IrSi [Pnma], interstitial Cu / PBEsol on r²SCAN geometries (remark: not checked against measurements) / solution energy (against bulk Cu): 1.59 eV
ZnTe, point defect Mo_Zn / HSE06 / distance from the Mo atom to its nearest neighbour, Te (charge +2): 2.63 Å / displacement of the Mo atom from the lattice site (charge +2): 0.11 Å / distance from the Mo atom to its nearest neighbour, Zn (charge -1): 2.69 Å / displacement of the Mo atom from the lattice site (charge -1): 2.54 Å
H-terminated Si(001)-(2×1) under −3.0% biaxial strain, neutral Ga atom on Si's site, A_cell = 2.22 nm² / r²SCAN+rVV10 / mean length of the Ga atom's bonds to the host (in the sixth atomic layer): 2.35 Å / mean length of the Ga atom's bonds to the host (in the ninth atomic layer): 2.35 Å / mean length of the Ga atom's bonds to the host (in the top atomic layer, without that site's H): 2.36 Å
bixbyite In2O3 [Ia-3, cubic], N_O–V_O, N↑ − N↓ equivalent to 0 μB at q = +3 and 1 μB at q = +2, higher-lying local minimum at q = +2 / HSE06 (remark: one charge is never the lowest (negative U); the pair isn't bound at some charges; depends on the cell's size) / mass-weighted displacement ΔQ between the charge states (+3/+2): 1.23 amu^½ Å / largest displacement of an atom between the charge states (+3/+2): 0.06 Å
perovskite CaTiO3 with 1 Sc substituting for Ti and 1 H interstitial per 8 formula units, stress-free P1 structure, lowest-energy arrangement identified / r²SCAN+rVV10 (remark: not checked against measurements) / mean bond length of Ca: 2.449 Å / shortest bond of Ca: 2.272 Å / effective coordination number of Ca: 7.3 / largest displacement of Ca from its ideal site: 0.36 Å / mean bond length of Ti: 1.948 Å / shortest bond of Ti: 1.866 Å
Nb at the coincidence interface between Ru(0001) and β-Si3N4(0001), one solute per 1.58 nm² of interface, lattice-matched at 25:3 surface cells with a 30° twist, mismatch strain of 2.6% and 2.6% taken up by Si3N4 / r2SCAN (remark: this method missed its lab check; an idealized interface, with no sites tried inside the Si3N4; the fracture surfaces are metastable; includes a transfer of charge that parted faces wouldn't have) / Rice-Wang change in the work of separation per solute atom (negative if embrittling) (solute on the Si3N4 fracture surface): 1.63 eV / change in the work of separation per area (solute on the Si3N4 fracture surface): 0.16 J/m²
rutile cell of 16 TiO2 formula units in which 1 Mg and 1 W occupy Ti sites, lowest-energy supercell configuration found, free of stress, orthorhombic Fmm2, undistorted rutile cell axes a ≤ b, single domain at 0 K, clamped cell / PBEsol (remark: the same calculation in r2SCAN+rVV10 missed its lab check; a very soft mode makes the permittivity uncertain along one axis; functionals disagree over twofold along one direction; functionals disagree on how polar it is; the cell is polar, so this may be a frozen ferroelectric's response; undoped rutile TiO2 comes out much too soft) / lowest principal static permittivity: 498 / middle principal static permittivity: 610 / highest principal static permittivity: 690
BN [F-43m, cubic], C_B–V_N, charge +1, spin 1/2, about C3v symmetry, nucleus: C with 3 N at 1.47 Å, part of the defect and with the most spin / HSE06 / isotropic ¹³C hyperfine coupling a: 399 MHz / axial ¹³C hyperfine coupling b (A∥ = a + 2b): 63.1 MHz / net spin on the atom (in its Voronoi cell): 0.560 electrons / net s spin on the atom (in its PAW sphere): 0.063 electrons / net p spin on the atom (in its PAW sphere): 0.335 electrons